Calculated properties

Q: What does PBEsol give for RuIr in P4/mmm?
A: The minimum optical phonon frequency ω_min at the Γ point (imaginary modes negative) is 157.7 cm-1.

Q: What does PBEsol give for La2InAl2Sb in Imm2?
A: The minimum optical phonon frequency ω_min at the Γ point (imaginary modes negative) is -41.87 cm-1.